crystal & space group & system & theory & remark & result \\
\hline
reaction Ru(CH2CHCHCH2)(PhEt)* → Ru(PhEt)* + CH2CHCHCH2* on Ru(0001) precovered with 7.5 NH per nm² & - & 1.59 nm² cell, PhEt: ethylbenzene & harmonic transition-state theory on rev-vdW-DF2 & this method missed its lab check on clean surfaces' barriers; a lower path may have been missed; only an estimate, as no saddle converged; may be too fast, as any rise to the separated fragments isn't counted & log10 of the forward rate constant in s⁻¹ (200 °C) 0.0; log10 of the forward rate constant in s⁻¹ (300 °C) 2.8; log10 of the forward rate constant in s⁻¹ (400 °C) 4.8; log10 of the reaction probability per collision from the gas (300 °C, if the layer doesn't block it) -6.9 \\
4H-SiC(0001) surface with each topmost Si atom capped by one H atom & - & Ru atom (in H3O4Ru; bonded to 4 O, and to 2 Si and C of the surface) of reacted RuO4 (split into ORu (on C and Si) and 3 × OH (with H from the slab, on Si)), at a coverage of 1.02/nm² & r2SCAN on r2SCAN+rVV10 geometries & other products may be lower & Bader charge of Ru (ground state) 0.66 e; Bader charge of Ru (with the core hole, counting its charge) 0.61 e; adsorbate's gain of Bader electrons with the core hole (which overstates the charge transfer) 0.51 \\
hydrogenated a-Si containing 10 atomic percent hydrogen (represented by H$_{12}$Si$_{108}$) & - & reaction Si-H + H2O → Si-OH + H2 of one molecule with one Si-H bond, at one 1.5 Å bond picked for a low transition state, with the attacked Si bonded to H at 1.50, Si at 2.32, Si at 2.37 and Si at 2.38 Å, and the leaving H to 1 Si & r2SCAN+rVV10 & barely checked against measurements; a learned potential made the glass; other bonds change too; probably about 0.2 eV too low, to judge by coupled cluster on molecules; includes the molecule's move from another atom, where it may react more easily & activation barrier (from the molecule's lowest state beside the bond) 1.97 eV \\
amorphous InGaZnO$_{4}$ bearing 6.9 OH groups per square nanometer & - & surface In atom (bonded to 5 O, and to Cl of the adsorbate; 1.2 Å below the adsorbate-free surface's top heavy atom) beside reacted TaCl5 (split into Cl4Ta (on In and O) and Cl (on Ga)), at a coverage of 0.86/nm² & HSE06 ΔSCF on r2SCAN+rVV10 geometries & its lab check passed, but had no case like this; one small patch, and a learned potential made the glass; the surface is metastable, as it has a lower form; other products may be lower & core-level In 3d5/2 binding-energy shift (relative to the substrate's own line) 0.60 eV \\
β-Si$_{3}$N$_{4}$ & - & nitrogen-on-silicon antisite, charge 0, spin 1/2, about C1 symmetry, nucleus: Si with 4 N at 1.71 to 1.85 Å, 2.99 Å from the atom with the most spin & DD-PBE0 on HSE06 geometries & the isotropic part lacks core polarization & isotropic ²⁹Si hyperfine coupling a -13.2 MHz; axial ²⁹Si hyperfine coupling b (A∥ = a + 2b) -1.78 MHz \\
the reaction N2H4* → NH2NH* + H* on Mo(110) precovered with 1.7 PhEt per nm² & - & 1.75 nm² cell, PhEt: ethylbenzene & harmonic transition-state theory on optB88-vdW//rev-vdW-DF2 & the same calculation in rev-vdW-DF2 missed its lab check on clean surfaces' barriers; the search may have missed a lower arrangement of the layer & log10 of the forward rate constant in s⁻¹ (200 °C) 9.8; log10 of the forward rate constant in s⁻¹ (300 °C) 10.4; log10 of the forward rate constant in s⁻¹ (400 °C) 10.8; log10 of the backward rate constant in s⁻¹ (300 °C, per site at unit coverages) -2.6 \\
short-circuited metal-insulator-metal stack (metal: Al(111), insulator: wurtzite Al$_{0.67}$Sc$_{0.33}$N(0001)) & - & sharp-interface monodomain model, 10 cation planes, ordered supercell with zigzag minority-cation chains, Al (fcc, Fm-3m) strained to the film's in-plane cell & PBEsol on r2SCAN+rVV10 geometries & not checked against measurements; an electrode reconstructed & out-of-plane electric field in the film (negative if it opposes the polarization) 0.6 MV/cm \\
MFM capacitor at 0 V (ferroelectric: tetragonal P4mm PbTiO$_{3}$ (001), both electrodes: Pt (001)) & - & 16 cation planes thick, ending in TiO2 below and PbO above, fcc Pt strained to fit the film, abrupt single-domain model, polarized toward the top interface, planes counted from the interface that the polarization points away from & r2SCAN+rVV10 & not checked against measurements & out-of-plane polar cation-anion offset in cation plane 1 0.30 Å; out-of-plane polar cation-anion offset in cation plane 2 0.46 Å; out-of-plane polar cation-anion offset in cation plane 3 0.35 Å; out-of-plane polar cation-anion offset in cation plane 4 0.48 Å; out-of-plane polar cation-anion offset in cation plane 5 0.34 Å; out-of-plane polar cation-anion offset in cation plane 6 0.48 Å \\
bare Cu(111) & - & H2O adsorbed on a full inhibitor layer of methanesulfonic acid (bound by MeSO3H → CH3SO3* + ½ H2; 5.4 per nm²), 1.48 nm² cell & r2SCAN+rVV10 & includes a rearrangement of the surface & change in the cell's dipole moment on adsorption (positive if its positive end points outward) 0.12 e Å; change in work function on adsorption -0.15 eV; zero-point correction to the adsorption energy 0.13 eV; harmonic entropy of adsorption (250 °C, 1 bar) -160 J/(mol K) \\
isolated neutral V–Hf atom pair & - & lowest electronic state found, relative to the separated-atom limit & scalar-relativistic Hartree-Fock & not checked against measurements; lacks spin-orbit coupling, which matters here & interaction energy (1.6 Å apart) 10.47 eV; interaction energy (1.8 Å apart) 5.300 eV; interaction energy (2 Å apart) 3.062 eV \\
surface reaction SiHCl$_{2}$_ads → SiCl$_{2}$_ads + H_ads on CoSi(100), Co/Si termination & - & - & harmonic transition-state theory on RPBE//rev-vdW-DF2 & - & log10 of the forward rate constant in s⁻¹ (200 °C) 10.8; log10 of the forward rate constant in s⁻¹ (300 °C) 11.3; log10 of the forward rate constant in s⁻¹ (400 °C) 11.7 \\
amorphous oxide of In and Ga in the atomic ratio 1:5 & - & Ga atom (bonded to 4 O; to 5 O without the defect; 2.96 Å from the defect) at interstitial H (charge -1; as a hydroxyl; nearest metals Ga at 2.5 Å, Ga at 2.5 Å, Ga at 2.7 Å, Ga at 3.0 Å and Ga at 3.1 Å) & HSE06 on r2SCAN geometries & such values missed their lab check; a learned potential made the glass; metals trap two of the electrons, and in HSE06 such forms are almost never as stable as charge +1; includes a lasting rearrangement of the glass & quadrupole coupling C_Q of ⁷¹Ga 14.1 MHz \\
hydroxylated bixbyite In2O3(111), with 3.4 bridging OH per nm², after replacing 2.3 OH per nm² by F & - & 1.78 nm² cell & r2SCAN+rVV10 & - & shift of the vacuum level from the unmodified surface (against the potential deep in the slab) 1.02 eV \\
the gas-phase protolysis Mo(CH2CHCH2)Cp(CO)2 + HCOOH → Mo(CH2CHCH2)(HCOO)(CO)2 + CpH & - & - & r2SCAN-D4//ωB97X-D3(BJ) & the same calculation in ωB97M-V missed its lab check on transition metals' reaction enthalpies & reaction enthalpy at 298 K 93.6 kJ/mol \\
gas-phase electron-impact dissociative ionization e + Si(CF$_{3}$)Cl$_{2}$ → SiCl$_{2}$⁺ + CF$_{3}$ + 2e & - & - & B2GP-PLYP-D3(BJ)//ωB97X-D3(BJ) & not checked against measurements & thermochemical threshold energy at 0 K 11.19 eV \\
amorphous Al2O3 with 7.2 OH per nm² & - & reaction [C2H5O]* + Mo(PhEt)2 → [C2H5O]Mo(PhEt)* + PhEt (Mo(PhEt)2 = bis(ethylbenzene)molybdenum) at a full inhibitor layer of ethanol (bound by EtOH + OH* → C2H5O* + H2O; 5.4 per nm²), less one molecule per cell,, 1.11 nm² cell & optB88-vdW//r2SCAN+rVV10 & not checked against measurements; from a constrained structure, not a true saddle; one patch of a glass that a learned potential made; the slab has a lower form; the top may be a constrained point on the way into the layer & transition-state energy (relative to the separated reactants) 1.81 eV \\
isolated Mo atom dissolved in a-SiOₓ of composition x = 1.5 & - & defect charge 0, energetically preferred site of each cell, arithmetic mean over cells & r2SCAN meta-GGA & not checked against measurements; the glass is a bond-switching model & solution energy (against bulk Mo) 2.99 eV; solution energy (against a free Mo atom) -2.63 eV \\
isolated neutral Be–Ne atom pair & - & lowest electronic state found, relative to the separated-atom limit & scalar-relativistic r2SCAN & not checked against measurements & interaction energy (0.25 Å apart) 638.9 eV; interaction energy (0.3 Å apart) 440.2 eV; interaction energy (0.35 Å apart) 322.8 eV; interaction energy (0.4 Å apart) 247.7 eV; interaction energy (0.45 Å apart) 190.9 eV; interaction energy (0.5 Å apart) 144.7 eV \\
a-InGaZnO (In:Ga:Zn = 1:4:1) & - & Zn atom (bonded to 4 O at 1.97 to 2.02 Å), defect-free, melt-quenched sample 2 & r2SCAN with semicore states & such values missed their lab check; a learned potential made the glass & quadrupole coupling C_Q of ⁶⁷Zn 20.0 MHz \\
isolated Sb atom on substrate-free 1H-MoS$_{2}$ single layer with a same-side S vacancy pair on nearest-neighbour sites of the upper face & - & adsorption site on approach from below & r2SCAN+rVV10 & - & Bader charge of Sb 0.48 e; Hirshfeld moment of Sb 1.60 μB; net spin moment 1 μB; shortest Sb-S distance 2.45 Å \\
Mg atom occupying an Ta site in amorphous Ta$_{4}$N$_{5}$ & - & avg. over sites & RPBE on r2SCAN geometries & not checked against measurements; a learned potential made the glass; some hops differ from the host atom's; only 2 sites gave a value; sites were chosen for an easy hop of the host's atom & binding energy to a neighbouring Ta vacancy (positive if they attract) -0.21 eV; activation energy of the vacancy hop relative to Ta's own (barrier difference less binding) -0.80 eV \\
initially clean Rh(111) after adsorption of 8.0 H atoms per nm² & - & in-plane supercell area: 0.75 nm2 & r2SCAN+rVV10 & its electronic state is in doubt; r2SCAN+rVV10's magnetism here may be an artefact & number of broken back bonds in the cell 0.0 \\
hydroxylated monoclinic HfO$_{2}$ ($\bar{1}$11) facet with 2.3 terminal OH and 2.3 μ-OH groups per nm² & - & Si atom (bonded to 4 O, and to 2 O of the surface) of intact adsorbed Si(OEt)4, at a coverage of 0.76/nm² & HSE06 ΔSCF on r2SCAN+rVV10 geometries & not checked against measurements & core-level Si 2p3/2 binding-energy shift (relative to Si bonded to 4 O in gaseous Si(OEt)4) -0.07 eV \\
gas-phase ion-pair formation e⁻ + SiMe2(CF3) → SiMe2⁺ + CF3⁻ + e⁻ & - & - & CCSD(T)//ωB97X-D3(BJ) & not checked against measurements & thermochemical threshold energy at 0 K 8.77 eV \\
amorphous oxide of In and Ga in the atomic ratio 1:2 & - & O atom (neighbours Ga at 1.91 Å (which has 4 O), Ga at 1.91 Å (4 O), Ga at 1.94 Å (5 O); 2.4 Å from the defect) at an O vacancy holding two H (charge +1; as two H on metals; the missing O was bonded to 1 In and 2 Ga; nearest metals Ga at 1.8 Å, In at 2.4 Å, In at 3.1 Å, Ga at 3.3 Å and Ga at 3.4 Å) & LAK on r2SCAN geometries & a learned potential made the glass; this form is never the stable one in HSE06 & net s spin on the atom (in its PAW sphere) 0.003 electrons; net p spin on the atom (in its PAW sphere) 0.034 electrons \\
dimerized Si(100)-(2×1), θ(H) = 1 ML, one H on every dimer atom & - & reaction Si-H* + SiH3(NiPr2) → Si-SiH3* + HNiPr2 (ligand exchange on a hydrogen-ended surface), 1.18 nm² simulation cell & ωB97M-V//r2SCAN+rVV10 with a CCSD(T) cluster correction & not checked against measurements & adsorption energy before reaction (negative if bound) -0.52 eV; reaction energy (from the separated reactants to the separated products) 0.01 eV; reaction energy (from the separated reactants to the adsorbed products, before desorption) -0.34 eV; desorption energy of the gaseous product 0.35 eV \\
TiSi$_{2}$ & Fddd & gold replacing silicon & optB86b-vdW on r2SCAN geometries & not checked against measurements & solution energy (against bulk Au and bulk Si) 1.63 eV \\
gaseous Mo(C6H6)⁻ & - & doublet, anion of: (benzene)molybdenum & B2GP-PLYP-D3(BJ)//ωB97X-D3(BJ) & - & electronic energy of the quartet relative to the doublet 0.49 eV \\
Si-H bond breaking in Si(OH)F$_{2}$-H (etch species: HF$_{2}$⁻, solvent: water) & - & associative alternative to the lowest reaction path identified, at 1 M etchant with 3 more explicit waters & LC-ωPBE-D3(BJ)/SMD//B3LYP-D4 & this method missed its lab check & Gibbs energy barrier at 25 °C (largest rise from the reactants or any minimum reached first) 54.9 kJ/mol \\
Al diffusion along the coincidence interface of Cu(111) with N-terminated TiN(111) & - & matched at 4:3 surface cells, rotated by 30°, TiN strained by -2.4% and -2.4% & r2SCAN meta-GGA & this method missed its lab check; an idealized interface & energy of the substitutional Al above the most stable state of Al there 0.00 eV; energy of the pair of substitutional Al and a vacancy on Cu sites above the most stable state of Al there 0.11 eV \\
Gd impurity replacing Hf at the 180° DW on (010) in the polar o-phase (Pca2_1) of Hf$_{0.5}$Zr$_{0.5}$O$_{2}$ & - & tetragonal pattern unchanged across the wall, polar layers unshifted, cations ordered in alternating planes ⊥ c, charge q = -1, defect position (0, 0, 0) in nonpolar parent-cell coordinates, wall area 53 Å²/defect & r2SCAN on r2SCAN+rVV10 geometries & not checked against measurements; uncorrected for its images' field, which can attract the wall & size of its energy difference between the two domains 0.000 eV \\
the second transition state in the aqueous cleavage of the In-O bond of In(OH)2(H2O)-OSn(OH)3 (a cluster model of an oxide of In, Ga, Zn or Sn, such as IGZO or ITO) by H3PO4 & - & 3 further explicit waters, etchant at 1 mol/L, a path on which the metal first binds the new group; at this point: In-O breaks & B3LYP-D4/C-PCM & - & In-O distance (bond to the leaving group) 2.919 Å; magnitude of the imaginary frequency 101 cm-1 \\